Calculated properties

Q: What does HISS give for an O vacancy with added F near the interface of Al2O3 on Al0.25Ga0.75N(0001) (1.1 Å into the amorphous Al2O3 from interface 2, the N face, (000-1), of Al0.25Ga0.75N against Al2O3) (remark: one site in one model; shallow levels aren't counted)?
A: The stable charge from the valence band maximum to the conduction band minimum of Al₀.₂₅Ga₀.₇₅N is 1 e.